bare GaN(10-10) with an in-plane strain of +3.0%, reaction NH3(g) → NH2* + H* (dissociative adsorption; NH2 goes to the Ga atom and H to the N atom) at two bonded surface atoms (bare Ga and bare N), A = 1.40 nm² per surface cell by r²SCAN+rVV10 => d_N-Ga (new bond, final state) 1.86 Å, d_H-N (new bond, final state) 1.02 Å